compound & case & functional & remark & nuclear quadrupole coupling constant C_Q of ¹⁷O [MHz] & EFG asymmetry parameter η \\
\hline
reduced-density amorphous InGaZnO4 (ρ = 4.75 g cm⁻³) & O atom (bonded to 2 Ga and 1 Zn at 1.84 to 1.95 Å), defect-free, melt-quenched sample 6 & DFT (r2SCAN) & such values missed their lab check; a learned potential made the glass & 4.89 & 0.41 \\